At the r²SCAN+rVV10 level, a slab model of the orthorhombic Pca21 ZrO2 (010) surface (free-standing, 2 cation layers) (polar c axis, coverage of 2 H2O per 27 Å² on each face) (remark: not checked against measurements; the bare film is only metastable; sensitive to the arrangement of H) shows a shift in bulk-based ionization potential from the bare-slab value (averaged over both surfaces) of -0.18 eV.
At the one-shot HSE06 on r²SCAN+rVV10 orbitals and geometries level, a free-standing (110) slab of monoclinic (P21/c) Hf0.5Zr0.5O2 with 8 cation layers (layered Hf/Zr ordering, 1 adsorbed NH3 per face, 38 Å² surface cell) (remark: not checked against measurements; sensitive to the arrangement of H) shows a shift in bulk-based ionization potential from the bare-slab value (averaged over both surfaces) of -1.27 eV.